First-principles data

splitting of adsorbed CH into adsorbed carbon and hydrogen atoms on the molybdenum (110) surface already carrying 10.7 oxygen atoms per square nanometer, supercell area of 1.12 nm² by harmonic transition-state theory on optB88-vdW//rev-vdW-DF2 (remark: the same calculation in rev-vdW-DF2 missed its lab check on clean surfaces' barriers; the layer has a lower arrangement that the search missed; the layer rearranges into a higher form than its reference, and a lower one may exist) -> log10 of the forward rate constant in s⁻¹ (200 °C) 2.6, log10 of the forward rate constant in s⁻¹ (300 °C) 4.5, log10 of the forward rate constant in s⁻¹ (400 °C) 5.8
surface dissociation step CH<sub>3</sub>CCH<sub>3</sub>* + * → CH<sub>3</sub>CCH<sub>2</sub>* + H* on Ni/Si-terminated NiSi(111) by harmonic transition-state theory on r2SCAN+rVV10//rev-vdW-DF2 (remark: the same calculation in rev-vdW-DF2 missed its lab check on barriers) -> log10 of the forward rate constant in s⁻¹ (200 °C) 4.5, log10 of the forward rate constant in s⁻¹ (300 °C) 6.1, log10 of the forward rate constant in s⁻¹ (400 °C) 7.2, log10 of the backward rate constant in s⁻¹ (300 °C, per site at unit coverages) -4.2
*RhF<sub>6</sub> + *B → *RhF<sub>5</sub> + *BF on Rh(111) by harmonic transition-state theory on optB88-vdW//rev-vdW-DF2 (remark: the same calculation in rev-vdW-DF2 missed its lab check on barriers) -> log10 of the forward rate constant in s⁻¹ (200 °C, per site at unit coverages) 7.2, log10 of the forward rate constant in s⁻¹ (300 °C, per site at unit coverages) 8.1, log10 of the forward rate constant in s⁻¹ (400 °C, per site at unit coverages) 8.7, log10 of the backward rate constant in s⁻¹ (300 °C, per site at unit coverages) -19.8
the reaction cyclo[C(CHCH2)CCCHCH]* + O* → cyclo[C(CHCH)CCCHCH]* + OH* on Ru(10-15) by harmonic transition-state theory on optB88-vdW//rev-vdW-DF2 (remark: the same calculation in rev-vdW-DF2 missed its lab check on barriers) -> log10 of the forward rate constant in s⁻¹ (200 °C, per site at unit coverages) -1.8, log10 of the forward rate constant in s⁻¹ (300 °C, per site at unit coverages) 0.7, log10 of the forward rate constant in s⁻¹ (400 °C, per site at unit coverages) 2.5, log10 of the backward rate constant in s⁻¹ (300 °C, per site at unit coverages) 3.4
conversion of the ring species cyclo[CH<sub>2</sub>CH<sub>2</sub>CH<sub>2</sub>CH<sub>2</sub>CH<sub>2</sub>CH]* to cyclo[CH<sub>2</sub>CH<sub>2</sub>CH<sub>2</sub>CH<sub>2</sub>CHCH]* with release of H* onto Ir(211) by harmonic transition-state theory on r2SCAN+rVV10//rev-vdW-DF2 (remark: the same calculation in rev-vdW-DF2 missed its lab check on barriers) -> log10 of the forward rate constant in s⁻¹ (200 °C) 12.3, log10 of the forward rate constant in s⁻¹ (300 °C) 12.4, log10 of the forward rate constant in s⁻¹ (400 °C) 12.6, log10 of the backward rate constant in s⁻¹ (300 °C, per site at unit coverages) 3.8
step in which adsorbed NH<sub>3</sub> and adsorbed F react to give adsorbed NH<sub>2</sub> and adsorbed HF on Al/Ir-terminated IrAl(110) by harmonic transition-state theory on optB88-vdW//rev-vdW-DF2 (remark: the same calculation in rev-vdW-DF2 missed its lab check on barriers; a lower minimum lies just before the saddle) -> log10 of the forward rate constant in s⁻¹ (200 °C, per site at unit coverages) 0.7, log10 of the forward rate constant in s⁻¹ (300 °C, per site at unit coverages) 2.6, log10 of the forward rate constant in s⁻¹ (400 °C, per site at unit coverages) 3.9
*MoOI → *MoO + *I on Mo<sub>3</sub>Si(110) (Si-terminated) by harmonic transition-state theory on rev-vdW-DF2 (remark: this method missed its lab check on barriers) -> log10 of the forward rate constant in s⁻¹ (200 °C) 6.1, log10 of the forward rate constant in s⁻¹ (300 °C) 7.2, log10 of the forward rate constant in s⁻¹ (400 °C) 8.0, log10 of the backward rate constant in s⁻¹ (300 °C, per site at unit coverages) 12.2
SiIOH* → OH* + SiI* on Si-terminated tetragonal MoSi<sub>2</sub>(112) by harmonic transition-state theory on optB88-vdW//rev-vdW-DF2 (remark: the same calculation in rev-vdW-DF2 missed its lab check on barriers; no saddle, as the path falls straight to the products; further bonds break past the saddle) -> log10 of the forward rate constant in s⁻¹ (200 °C) 10.7, log10 of the forward rate constant in s⁻¹ (300 °C) 11.0, log10 of the forward rate constant in s⁻¹ (400 °C) 11.3
I atom transfer from adsorbed SiIOCH(CH<sub>3</sub>)<sub>2</sub> to the Si-terminated C54-TiSi<sub>2</sub>(111) surface, leaving SiOCH(CH<sub>3</sub>)<sub>2</sub>* by harmonic transition-state theory on RPBE//rev-vdW-DF2 (remark: no saddle, as the path falls straight to the products) -> log10 of the forward rate constant in s⁻¹ (200 °C) 6.3, log10 of the forward rate constant in s⁻¹ (300 °C) 7.4, log10 of the forward rate constant in s⁻¹ (400 °C) 8.1, log10 of the backward rate constant in s⁻¹ (300 °C, per site at unit coverages) 8.2
the reaction cyclo[C(CH3)CH2CH2CH2CH]* → cyclo[C(CH3)CH2CH2CHCH]* + H* on Pt(111) by harmonic transition-state theory on r2SCAN+rVV10//rev-vdW-DF2 (remark: the same calculation in rev-vdW-DF2 missed its lab check on barriers) -> log10 of the forward rate constant in s⁻¹ (200 °C) 7.6, log10 of the forward rate constant in s⁻¹ (300 °C) 8.6, log10 of the forward rate constant in s⁻¹ (400 °C) 9.3, log10 of the backward rate constant in s⁻¹ (300 °C, per site at unit coverages) 3.9, log10 of the reaction probability per collision from the gas (300 °C) 0.0
dissociation of adsorbed cyclo[C(CH<sub>3</sub>)(SiCl)CHCHCHCH] into adsorbed MeCp and SiCl on the Si-terminated (011) surface of PtSi (lattice parameters b < a < c) by harmonic transition-state theory on rev-vdW-DF2 (remark: this method missed its lab check on barriers; the surface itself rearranges; no saddle, as the path falls straight to the products) -> log10 of the forward rate constant in s⁻¹ (200 °C) 6.8, log10 of the forward rate constant in s⁻¹ (300 °C) 8.1, log10 of the forward rate constant in s⁻¹ (400 °C) 9.0
the reaction AlHF* → AlH* + F* on Al/Co-terminated CoAl(110) by harmonic transition-state theory on r2SCAN+rVV10//rev-vdW-DF2 (remark: the same calculation in rev-vdW-DF2 missed its lab check on barriers; the slab's lower magnetic state isn't used) -> log10 of the forward rate constant in s⁻¹ (200 °C) -5.0, log10 of the forward rate constant in s⁻¹ (300 °C) -1.9, log10 of the forward rate constant in s⁻¹ (400 °C) 0.3, log10 of the backward rate constant in s⁻¹ (300 °C, per site at unit coverages) 11.5
the reaction Al(N(CH3)2)Br* → Al(N(CH3)2)* + Br* on Al-terminated Al3Ti(110) by harmonic transition-state theory on RPBE//rev-vdW-DF2 -> log10 of the forward rate constant in s⁻¹ (200 °C) 4.5, log10 of the forward rate constant in s⁻¹ (300 °C) 6.0, log10 of the forward rate constant in s⁻¹ (400 °C) 7.0, log10 of the backward rate constant in s⁻¹ (300 °C, per site at unit coverages) 13.0
H atom transfer from adsorbed CH<sub>3</sub>OH to the Al-terminated θ-CuAl<sub>2</sub>(001) surface, leaving CH<sub>2</sub>OH* by harmonic transition-state theory on RPBE//rev-vdW-DF2 -> log10 of the forward rate constant in s⁻¹ (200 °C) -4.2, log10 of the forward rate constant in s⁻¹ (300 °C) -1.4, log10 of the forward rate constant in s⁻¹ (400 °C) 0.7, log10 of the backward rate constant in s⁻¹ (300 °C, per site at unit coverages) 1.4, log10 of the reaction probability per collision from the gas (300 °C) -15.2
cleavage of SiI<sub>2</sub>CH<sub>2</sub>CHCH<sub>2</sub>* into CH<sub>2</sub>CHCH<sub>2</sub>* and SiI<sub>2</sub>* on δ-Ni<sub>2</sub>Si(100) terminated by Ni (axis convention b < a < c) by harmonic transition-state theory on RPBE//rev-vdW-DF2 -> log10 of the forward rate constant in s⁻¹ (200 °C) 3.9, log10 of the forward rate constant in s⁻¹ (300 °C) 5.5, log10 of the forward rate constant in s⁻¹ (400 °C) 6.6
surface dissociation step CH<sub>3</sub>CH* + * → CH<sub>2</sub>CH* + H* on Co/Si-terminated CoSi(100) by harmonic transition-state theory on rev-vdW-DF2 (remark: this method missed its lab check on barriers) -> log10 of the forward rate constant in s⁻¹ (200 °C) 11.1, log10 of the forward rate constant in s⁻¹ (300 °C) 11.5, log10 of the forward rate constant in s⁻¹ (400 °C) 11.8, log10 of the backward rate constant in s⁻¹ (300 °C, per site at unit coverages) 10.0
SiF<sub>2</sub>CH<sub>3</sub>* → SiFCH<sub>3</sub>* + F* on the Si-terminated tetragonal WSi<sub>2</sub>(112) surface by harmonic transition-state theory on optB88-vdW//rev-vdW-DF2 (remark: the same calculation in rev-vdW-DF2 missed its lab check on barriers; no saddle, as the path falls straight to the products) -> log10 of the forward rate constant in s⁻¹ (200 °C) 8.2, log10 of the forward rate constant in s⁻¹ (300 °C) 8.9, log10 of the forward rate constant in s⁻¹ (400 °C) 9.3, log10 of the backward rate constant in s⁻¹ (300 °C, per site at unit coverages) 8.2
Si–F bond cleavage in SiF* to form Si* and F* on Si-terminated IrSi(011) (axis convention b < a < c) by harmonic transition-state theory on optB88-vdW//rev-vdW-DF2 (remark: the same calculation in rev-vdW-DF2 missed its lab check on barriers) -> log10 of the forward rate constant in s⁻¹ (200 °C) 7.0, log10 of the forward rate constant in s⁻¹ (300 °C) 8.0, log10 of the forward rate constant in s⁻¹ (400 °C) 8.7, log10 of the backward rate constant in s⁻¹ (300 °C, per site at unit coverages) 6.3
the reaction Al(CH3)ClI* → Al(CH3)Cl* + I* on Al/Sc-terminated Al3Sc(111) by harmonic transition-state theory on RPBE//rev-vdW-DF2 -> log10 of the forward rate constant in s⁻¹ (200 °C) 11.9, log10 of the forward rate constant in s⁻¹ (300 °C) 12.0, log10 of the forward rate constant in s⁻¹ (400 °C) 12.2, log10 of the backward rate constant in s⁻¹ (300 °C, per site at unit coverages) 10.1, log10 of the reaction probability per collision from the gas (300 °C) 0.0
surface dissociation step TiNF<sub>3</sub>* + * → TiNF<sub>2</sub>* + F* on N/Ti-terminated TiN(100) by harmonic transition-state theory on optB88-vdW//rev-vdW-DF2 (remark: the same calculation in rev-vdW-DF2 missed its lab check on barriers) -> log10 of the forward rate constant in s⁻¹ (200 °C) -1.8, log10 of the forward rate constant in s⁻¹ (300 °C) 0.8, log10 of the forward rate constant in s⁻¹ (400 °C) 2.7, log10 of the backward rate constant in s⁻¹ (300 °C, per site at unit coverages) 5.5
surface step CoH* + H* → Co* + H<sub>2</sub>* over Si-terminated CoSi<sub>2</sub>(111) by harmonic transition-state theory on rev-vdW-DF2 (remark: this method missed its lab check on barriers; probably too high; only an estimate, as no saddle converged) -> log10 of the forward rate constant in s⁻¹ (200 °C, per site at unit coverages) 9.6, log10 of the forward rate constant in s⁻¹ (300 °C, per site at unit coverages) 10.7, log10 of the forward rate constant in s⁻¹ (400 °C, per site at unit coverages) 11.5, log10 of the backward rate constant in s⁻¹ (300 °C, per site at unit coverages) 12.2
the reaction TaI5* + AlCl2* → TaI4* + AlCl2I* on Al-terminated Al3Ta(110) by harmonic transition-state theory on r2SCAN+rVV10//rev-vdW-DF2 (remark: the same calculation in rev-vdW-DF2 missed its lab check on barriers; a lower minimum lies just before the saddle) -> log10 of the forward rate constant in s⁻¹ (200 °C, per site at unit coverages) 13.0, log10 of the forward rate constant in s⁻¹ (300 °C, per site at unit coverages) 13.0, log10 of the forward rate constant in s⁻¹ (400 °C, per site at unit coverages) 12.8
*NH<sub>3</sub> → *NH<sub>2</sub> + *H on RuAl(100) (Al-terminated) by harmonic transition-state theory on optB88-vdW//rev-vdW-DF2 (remark: the same calculation in rev-vdW-DF2 missed its lab check on barriers) -> log10 of the forward rate constant in s⁻¹ (200 °C) 3.4, log10 of the forward rate constant in s⁻¹ (300 °C) 5.0, log10 of the forward rate constant in s⁻¹ (400 °C) 6.1, log10 of the backward rate constant in s⁻¹ (300 °C, per site at unit coverages) 0.4, log10 of the reaction probability per collision from the gas (300 °C) -2.9
splitting of adsorbed CH<sub>2</sub>CH into adsorbed C<sub>2</sub>H<sub>2</sub> and one hydrogen adatom on the silicon-terminated (210) face of TiSi (axis lengths b < c < a) by harmonic transition-state theory on r2SCAN+rVV10//rev-vdW-DF2 (remark: the same calculation in rev-vdW-DF2 missed its lab check on barriers) -> log10 of the forward rate constant in s⁻¹ (200 °C) 5.4, log10 of the forward rate constant in s⁻¹ (300 °C) 6.7, log10 of the forward rate constant in s⁻¹ (400 °C) 7.6, log10 of the backward rate constant in s⁻¹ (300 °C, per site at unit coverages) 6.3
reaction Rh(CH3CH(CH2)CH3)F* → RhF* + CH3CH(CH2)CH3* on Al/Rh-terminated RhAl(110) by harmonic transition-state theory on RPBE//rev-vdW-DF2 (remark: further bonds break past the saddle) -> log10 of the forward rate constant in s⁻¹ (200 °C) 5.3, log10 of the forward rate constant in s⁻¹ (300 °C) 6.7, log10 of the forward rate constant in s⁻¹ (400 °C) 7.6, log10 of the backward rate constant in s⁻¹ (300 °C, per site at unit coverages) 10.2
surface dissociation step AlH(CH<sub>3</sub>)<sub>2</sub>Cl* + * → AlH(CH<sub>3</sub>)<sub>2</sub>* + Cl* on Al/Ni-terminated NiAl(110) by harmonic transition-state theory on rev-vdW-DF2 (remark: this method missed its lab check on barriers) -> log10 of the forward rate constant in s⁻¹ (200 °C) 9.1, log10 of the forward rate constant in s⁻¹ (300 °C) 9.7, log10 of the forward rate constant in s⁻¹ (400 °C) 10.2, log10 of the backward rate constant in s⁻¹ (300 °C, per site at unit coverages) 5.9
CHCHC(CHC)CHCH* → CHCHC(CHC)CHC* + H* on Co(0001) by harmonic transition-state theory on r2SCAN+rVV10//rev-vdW-DF2 (remark: the same calculation in rev-vdW-DF2 missed its lab check on barriers; its magnetic state may differ from rev-vdW-DF2's) -> log10 of the forward rate constant in s⁻¹ (200 °C) 7.0, log10 of the forward rate constant in s⁻¹ (300 °C) 8.1, log10 of the forward rate constant in s⁻¹ (400 °C) 8.9, log10 of the backward rate constant in s⁻¹ (300 °C, per site at unit coverages) 8.4
the reaction SiBr2Cl* → SiBrCl* + Br* on Si-terminated NbSi2(10-12) by harmonic transition-state theory on RPBE//rev-vdW-DF2 -> log10 of the forward rate constant in s⁻¹ (200 °C) 10.9, log10 of the forward rate constant in s⁻¹ (300 °C) 11.2, log10 of the forward rate constant in s⁻¹ (400 °C) 11.4, log10 of the backward rate constant in s⁻¹ (300 °C, per site at unit coverages) 8.0
*PH<sub>2</sub> → *PH + *H on NiSi<sub>2</sub>(111) (Si-terminated) by harmonic transition-state theory on r2SCAN+rVV10//rev-vdW-DF2 (remark: the same calculation in rev-vdW-DF2 missed its lab check on barriers) -> log10 of the forward rate constant in s⁻¹ (200 °C) 3.3, log10 of the forward rate constant in s⁻¹ (300 °C) 4.8, log10 of the forward rate constant in s⁻¹ (400 °C) 5.9, log10 of the backward rate constant in s⁻¹ (300 °C, per site at unit coverages) 3.8